Calculated properties

Crystal  Case  Functional  ΔH(298 K) of reaction [eV]
reaction Cu(hfac)(vtms)(g) + 3 [Al(CH3)2Cl]2(g) → CuAl2(s) + Al(hfac)(CH3)2(g) + 3 Al(CH3)Cl2(g) + vtms(g) + 7/3 CH3CCH(g) + 35/6 H2(g)  hfac: hexafluoroacetylacetonate, vtms: vinyltrimethylsilane, SiC5H12  CCSD(T) with measured sublimation enthalpies and rev-vdW-DF2's formation energy of the solid  8.24